First-principles data

Formula & Symmetry & Functional & Polycrystalline transverse sound velocity [km/s] & Debye characteristic temperature from elastic data [K] \\
\hline
monoclinic Pb2Ag2BrCl5 & #8 & PET-MAD-S 1.6 (machine-learned potential) & 0.792 & 83.42 \\